Computed values

compound; symmetry; system; functional; remark; result
clean GaSb(110); -; "etch step (*Sb)2GaF → the surface without it + GaF(g) (GaF leaving; once the site has reacted with 1 HF), in-plane supercell area: 1.58 nm2"; r2SCAN+rVV10; "not checked against measurements; a lower path may exist; it's only for a move to another site; the saddle may be that of another motion"; "activation barrier 1.67 eV; reverse barrier (from the adsorbed products) 1.05 eV; overall barrier (largest rise from any state to a later one, desorption included) 1.70 eV"
monoclinic HfO2; P2_1/c; pair made of Hf-site Zr and the N interstitial (Zr_Hf–N_i), charge -1, on the O site with 3 Hf at 2.04 to 2.14 Å, atom: O with 1 N at 1.51 Å, 2 Hf at 2.10 to 2.30 Å and 1 Zr at 2.19 Å, 1.5 Å from the defect; HSE06 ΔSCF on r2SCAN geometries; such values missed their lab check; "core-level O 1s binding-energy shift (relative to the same site in the perfect crystal) 1.32 eV; core-level O 1s binding-energy shift (relative to the mean over O's sites in the perfect crystal) 1.06 eV"
ZrN; Fm-3m; vacancy-assisted Be migration, substituting for N, as a complex with a vacant N site; optB86b-vdW on r2SCAN geometries; the same calculation in r2SCAN missed its lab check; activation energy of diffusion at a fixed vacancy concentration 3.05 eV
wurtzite AlN; P6_3mc; pair made of N-site S and a missing Al atom (SN–VAl), charge 0, spin 1, about Cs symmetry, nucleus: N with 4 Al at 1.89 to 1.90 Å, 2.9 Å from the atom with the most spin, mean of 2 alike, the higher in isotropic coupling's size of 2 such; PBEsol on HSE06 geometries; -; "isotropic ¹⁴N hyperfine coupling a 1.42 MHz; axial ¹⁴N hyperfine coupling b (A∥ = a + 2b) 1.31 MHz; quadrupole coupling eQVzz/h of ¹⁴N 0.16 MHz; net spin on the atom (in its Voronoi cell) 0.048 electrons"
reaction Ru(C2H5)Cp(CO)2* + O* → Ru(C2H5)(CO)2* + cyclo[CH(O)CHCHCHCH]* on Ru(10-11); -; -; harmonic transition-state theory on RPBE//rev-vdW-DF2; "the saddle is only one stage's, and another may be higher; the barrier may be far too high, as the path may not begin at the reactant's lowest pose; DFT didn't follow the whole path"; "log10 of the forward rate constant in s⁻¹ (200 °C, per site at unit coverages) -3.2; log10 of the forward rate constant in s⁻¹ (300 °C, per site at unit coverages) -0.4; log10 of the forward rate constant in s⁻¹ (400 °C, per site at unit coverages) 1.6; log10 of the backward rate constant in s⁻¹ (300 °C, per site at unit coverages) -2.6"
amorphous Ga-Zn oxide (Ga:Zn = 1:5); -; "Zn atom (bonded to 4 O; 2.67 Å from the defect) at interstitial H (charge +1; as a hydroxyl; nearest metals Zn at 2.6 Å, Zn at 2.6 Å, Zn at 2.7 Å, Zn at 3.1 Å and Ga at 3.4 Å)"; r2SCAN; "such values missed their lab check; a learned potential made the glass; includes a lasting rearrangement of the glass"; "quadrupole coupling C_Q of ⁶⁷Zn 24.4 MHz; field-gradient asymmetry η 0.51"
5-atom titanium cluster on the (111) surface of rhodium; -; not reacted with the substrate; PBEsol; "the same calculation in r2SCAN+rVV10 missed its lab check; a larger cell may hold a lower, longer shape"; energy of the heaped or upright form less the flat-lying form 2.80 eV
reaction Ru(acac)2(CO)2* → Ru(acac)2(CO)* + CO* on Al-terminated RuAl(100); -; acac: acetylacetonate; harmonic transition-state theory on rev-vdW-DF2; "this method missed its lab check on barriers; the barrier may be far too high, as the path may not begin at the reactant's lowest pose"; "log10 of the forward rate constant in s⁻¹ (200 °C) -11.5; log10 of the forward rate constant in s⁻¹ (300 °C) -7.3; log10 of the forward rate constant in s⁻¹ (400 °C) -4.3"
reaction Al(CH3CH(CH2)CH3)3* + CuCl* → Al(CH3CH(CH2)CH3)3Cl* + Cu* on Al/Cu-terminated θ-CuAl2(101); -; -; r2SCAN+rVV10//rev-vdW-DF2; "the same calculation in rev-vdW-DF2 missed its lab check; only an estimate, as no saddle converged"; activation barrier from the separately adsorbed reactants 0.49 eV
bare Ti(0001); -; "surface Ti atom (bonded to 9 Ti, and to Cl and Hf of the adsorbate; 0.1 Å above the adsorbate-free surface's top heavy atom; one of 4 alike) beside reacted HfCl4 (split into Cl2Hf (on Ti) and 2 × Cl (on Ti)), coverage 0.84 per nm²"; r2SCAN on r2SCAN+rVV10 geometries; other products may be lower; "Bader charge of Ti (ground state) 0.44 e; Bader charge of Ti (with the core hole, counting its charge) -0.27 e"
Ga2O3 (amorphous); -; "O atom (bonded to 3 Ga; 2.43 Å from the defect) at interstitial H (charge +1; as a hydroxyl; nearest metals Ga at 2.4 Å, Ga at 2.4 Å, Ga at 2.5 Å, Ga at 2.5 Å and Ga at 2.6 Å)"; r2SCAN; "not checked against measurements; a learned potential made the glass; without the cell's charged background, about 0.2 eV higher per unit of positive charge; with the core hole its sign may differ"; "initial-state O 1s binding-energy shift (relative to its element's mean in the defect-free film) -0.04 eV; initial-state O 1s binding-energy shift (relative to the same atom without the defect) 0.15 eV"
hexagonal La2O3; P-3m1; N on O's site next to Sr on La's site, charge +3, spin 1/2, on the O site with 4 La at a mean 2.39 Å, about C1 symmetry, nucleus: O with 6 La at 2.60 to 2.80 Å, 3.23 Å from the atom with the most spin; r2SCAN on HSE06 geometries; the sign means little, as η is near 1; quadrupole coupling eQVzz/h of ¹⁷O 0.66 MHz
extra Ta atom in organosilicate glass (SiCOH) with CH2 as a quarter of its bridges; -; q = +3, ensemble mean over amorphous models, lowest-energy site in each; r2SCAN; the glass is a bond-switching model; "Bader charge of Ta 2.58 e; net spin moment 0.0 μB"
pair of (001) TiN electrodes separated by amorphous HfO2 and amorphous SiO2 (stack enriched in O by 1.7 atoms/nm²); -; "N atom (bonded to 4 Ti at 2.04 to 2.20 Å and 1 Hf at 2.30 Å; 2.1 Å from the defect's centre; in the electrode's outer plane against the amorphous HfO2) at a Ti vacancy (in the electrode's outer plane against the amorphous HfO2) in a stack"; LAK ΔSCF on r2SCAN geometries; "atoms' shifts narrowly missed their lab check; one small model of the interface; the stack has a lower, rebuilt form"; "core-level N 1s binding energy (from the Fermi level, calibrated to one measured line) 396.48 eV; core-level N 1s binding-energy shift (relative to the mean line inside the electrode without the defect) -0.64 eV"
low-density amorphous InGaZnO4 (5.53 g/cm³); -; "O vacancy with one H 2.3 Å away (charge 0; as H on metal; the missing O was bonded to 1 Ga and 2 Zn; the metals nearest to the vacant site are Ga at 1.6 Å, Zn at 2.0 Å, Zn at 2.7 Å, Ga at 3.0 Å and Ga at 3.7 Å)"; r2SCAN; "not checked against measurements; a learned potential made the glass; the structure isn't a minimum in HSE06; it may ionize in a larger cell; this form is never the stable one in HSE06"; "standard deviation of the whole ESR pattern from In, Ga and H hyperfine splittings 95.5 mT; standard deviation of the whole ESR pattern from In, Ga and H hyperfine splittings (without the nucleus that adds most) 9.4 mT; participation ratio of the spin (as a share of a cell of about 170 atoms) 0.037"
Sc-for-Hf substitution in a freestanding 1T-phase HfS2 monolayer; -; -; dielectric-dependent range-separated hybrid r2SCAN; -; "most stable charge with Fermi level in mid gap -1 e; highest stable charge 1 e; lowest stable charge -1 e"